| crystal | case | theory | remark | mean ΔE_rxn per molecule [eV] |
|---|---|---|---|---|
| O-terminated TiN(111) with 1 ML O on the sites of the next N layer and H on 1/3 of the O atoms | full inhibitor layer of 3-hexyne (bound by hexyne + H* → C6H11*), supercell area 1.62 nm², surface density 3.1 molecules per nm² | rev-vdW-DF2//r²SCAN+rVV10 | r2SCAN+rVV10 missed its lab check on layers' densities and losses | -1.36 |